Computed values

## gas-phase dissociative ionization e⁻ + SiMe2(SMe) → SiMe(SMe)⁺ + CH3 + 2 e⁻
r2SCAN-D4//ωB97X-D3(BJ) results
remark: not checked against measurements
thermochemical threshold at 0 K: 9.90 eV

## wurtzite ZnO (P63mc), Ga on Zn's site next to Mg on Zn's site, charge +1, atom: O with 1 Ga at 1.88 Å, 1 Mg at 2.00 Å and 2 Zn at 2.03 Å, 1.9 Å from the defect
r2SCAN ΔSCF results
remark: such values missed their lab check
O 1s core-level shift (CLS) referenced to the ideal bulk crystal: 1.04 eV
initial-state O 1s binding-energy shift with respect to the pristine crystal: 0.82 eV
screening contribution to the O 1s binding-energy shift with respect to the pristine crystal: 0.22 eV

## the reaction SiH4* → SiH3* + H* on Sc/Si-terminated ScSi(010) (axes c < a < b)
harmonic transition-state theory on r2SCAN+rVV10//rev-vdW-DF2 results
remark: the same calculation in rev-vdW-DF2 missed its lab check on barriers
log10 k_fwd (s⁻¹) at 200 °C: 10.0
log10 k_fwd (s⁻¹) at 300 °C: 10.5
log10 k_fwd (s⁻¹) at 400 °C: 10.8
log10 of the reverse rate coefficient in s⁻¹ per surface site at 300 °C, for unit coverages of the reacting species: 7.6
log10 of the reactive sticking probability at 300 °C: 0.0

## tetragonal (P42/nmc) ZrO2 with Se on 1.56% of the anion sites, no external stress, supercell composition Zr32O63Se
LDA results
remark: not checked against measurements; the tetragonal cell is distorted, and is tetragonal only on average
shortest edge length of the pseudo-cubic unit cell: 5.069 Å
intermediate edge length of the pseudocubic cell: 5.070 Å
long-axis lattice parameter of the pseudocubic cell: 5.173 Å

## pristine Cu2O(111), surface Cu atom (bonded to O; 1.2 Å below the surface's top heavy atom; one of 4 alike)
PBEsol ΔSCF on r2SCAN+rVV10 geometries results
remark: its lab check passed, but had no case like this; another termination may be more stable; the surface is metastable, as it has a lower form; less sure for a transition metal in a compound
XPS chemical shift of Cu 2p3/2 from the substrate component: 0.12 eV

## gaseous SiFBr2I, name: dibromofluoroiodosilane
ωB97M-V//ωB97X-D3(BJ) results
remark: not checked against measurements
adiabatic electron affinity (AEA): 1.32 eV
vertical detachment energy of the anion: 2.79 eV

## conversion of MoBr4(g) + 2 H2(g) into elemental Mo(s) + 4 HBr(g)
r2SCAN+rVV10//rev-vdW-DF2 results
remark: this method missed its lab check, putting depositions too far uphill
ΔE_elec of reaction: 1.23 eV
reaction Gibbs energy at 200 °C with all gaseous species at partial pressures of 1 bar: 0.58 eV
reaction Gibbs energy at 300 °C with all gaseous species at partial pressures of 1 bar: 0.45 eV
reaction Gibbs energy at 400 °C with all gaseous species at partial pressures of 1 bar: 0.33 eV

## reaction Al(N(CH3)2)(acac)* → Al(N(CH3)2)* + acac* on Al-terminated θ-CuAl2(001), acac: acetylacetonate
harmonic transition-state theory on RPBE//rev-vdW-DF2 results
remark: the surface itself rearranges; DFT didn't follow the whole path
log10 of the reverse rate coefficient in s⁻¹ per surface site at 300 °C, for unit coverages of the reacting species: 5.4

## the gas-phase reaction AlMe2(iPr) → AlHMe2 + propene
r2SCAN-D4//PBE0-D3(BJ) results
remark: not checked against measurements
reaction enthalpy change, ΔH_rxn (298 K): 102.7 kJ mol⁻¹

## the reaction SiI3OCH(CH3)2* → CH3CH(CH3)O* + SiI3* on Si-terminated C54-TiSi2(111)
r2SCAN+rVV10//rev-vdW-DF2 results
remark: not checked against measurements
ΔE_rxn (species adsorbed separately): -0.68 eV

## reaction IrH(PF3)4(g) + 5 AlH3(N(CH3)3)(g) → IrAl(s) + 4 AlF3(g) + 5 N(CH3)3(g) + 2 H2(g) + 4 PH3(g)
optB88-vdW//rev-vdW-DF2 results
remark: this method missed its lab check, putting depositions too far uphill
ΔE_elec of reaction: -8.89 eV
reaction Gibbs energy at 200 °C with all gaseous species at partial pressures of 1 bar: -15.59 eV
reaction Gibbs energy at 300 °C with all gaseous species at partial pressures of 1 bar: -16.90 eV
reaction Gibbs energy at 400 °C with all gaseous species at partial pressures of 1 bar: -18.21 eV

## the Al vacancy on Al/Lu-terminated L12 Al3Lu(100), ideal cut, lowest-energy termination
PBEsol results
remark: not checked against measurements
effective formation energy (stoichiometric bulk reference, 300 °C): 1.19 eV